DFT results

Within PET-OMat-S (machine-learned potential), AuCoP (#129) is found to have a lowest optical phonon frequency at Γ (imaginary shown as negative) of 15.87 cm⁻¹.
Within DFT (PBEsol), Eu<sub>2</sub>Au<sub>4</sub>ZnGaIn<sub>2</sub> (#21) is found to have a lowest optical phonon frequency at Γ (imaginary shown as negative) of 34.10 cm⁻¹.